First-principles data

## initially bare Ru(0001), then modified (added Cl: 7.9 per nm²), recoil ejection of RuCl from the surface, kick along the outward normal to the group fragment of 1 Ru and 1 Cl as a whole with ligands that it shared with its neighbours, which has 9 Ru-Ru, 2 Ru-Cl and 2 Cl-Ru bonds to the surface and whose Ru lies 2.09 Å below the highest atom, 0.76 nm² cell at 0 K
r²SCAN molecular dynamics results
remark: not checked against measurements
outward kinetic energy left to the fragment of 1 Ru and 1 Cl once it has escaped (estimated after a recoil of 10.08 eV): 0.52 eV
outward kinetic energy left to the fragment of 1 Ru and 1 Cl once it has escaped (estimated after a recoil of 11.55 eV): 2.14 eV